Computed values

* Y-substituted polar orthorhombic ZrO2 with Y on 6.25% of cation sites, having compensating vacancies on 1.56% and uncompensated vacancies on 1.56% of its O sites, 0 GPa, Zr30Y2O62 quasirandom supercell, single configuration, single domain, 1-axis on the long axis, 3-axis on the polarization vector as defined from cubic fluorite: PBEsol (remark: not checked against measurements) d33 -3.2 pm/V, d31 0.3 pm/V, d32 -3.1 pm/V, d15 -1.3 pm/V, d24 11.1 pm/V, effective thin-film piezoelectric constant d33,f, clamped in plane, along c -4.23 pm/V
* gas-phase reaction PPhCl2 → PCl2 + Ph: a collision-limit estimate on CCSD(T)//PBE0-D3(BJ) (remark: not checked against measurements) upper bound on log10(k∞/s⁻¹) at 200 °C -17.4, upper bound on log10(k∞/s⁻¹) at 300 °C -11.0, upper bound on log10(k∞/s⁻¹) at 400 °C -6.5
* Ga(C2H5)3 + Si2H6 → Ga(C2H5)2(SiH3) + SiH3CH2CH3 (silylation, gas phase): ωB97M-V//ωB97X-D3(BJ) (remark: not checked against measurements) heat of reaction ΔH at 298 K -30.0 kJ/mol, ΔGr at 1 bar and 100 °C -38.3 kJ/mol, ΔGr at 1 bar and 200 °C -40.5 kJ/mol, ΔGr at 1 bar and 300 °C -42.6 kJ/mol, ΔGr at 1 bar and 400 °C -44.7 kJ/mol
* gas-phase reaction Ge(iPr-fmd)2 → Ge(iPr-fmd) + iPr-fmd, iPr-fmd: N,N'-diisopropylformamidinato: PBE0-D3(BJ) (remark: not checked against measurements) bond dissociation enthalpy, ΔH_298 288.1 kJ/mol, reaction entropy ΔSr (298 K, 1 bar) 228 J/(mol K)